- W2C [Pbcn, no. 60]: DFT (r2SCAN) superconducting gap Δ 1.1 meV, relative spread of the superconducting gap 24 %, London magnetic penetration depth 52 nm, coherence length ξ 57 nm, renormalized Sommerfeld coefficient γ_0(1 + λ_ep) 5.9 mJ/(K² mol of formula units), total DOS at the Fermi level (both spins) 0.47 per eV per atom
- SrAu2Al5 [Immm]: PBEsol + spin-orbit coupling superconducting gap Δ 0.019 meV, London magnetic penetration depth 50 nm, coherence length ξ 5800 nm, renormalized Sommerfeld coefficient γ_0(1 + λ_ep) 7.6 mJ/(K² mol of formula units), total DOS at the Fermi level (both spins) 0.29 per eV per atom, plasma frequency 4.6 eV